First-principles data

SbBr4 (space group P-43m), (3 1 1) surface plane | r2SCAN+rVV10 | γ_surf 0.10 J m⁻²
ErZrRu2 (space group Fm-3m), (1 1 0) surface plane | r2SCAN+U | γ_surf 2.11 J m⁻²
ThAu2Sn (space group Fm-3m), (111) surface | DFT-r2SCAN | γ_surf 0.93 J m⁻²
IrTe3 (space group P2_1/c), (1 0 0) surface plane | r2SCAN+rVV10 | γ_surf 0.60 J m⁻²